Calculated properties

crystal	system	method	remark	segregation energy from a substitutional site in bulk Ru (negative if bound) (most stable site) [eV]
Zn solute at the (11-22)[1-100] symmetrical tilt grain boundary in hcp Ru	one solute per 0.95 nm² of boundary area	PBEsol	the same calculation in r2SCAN missed its lab check	-0.36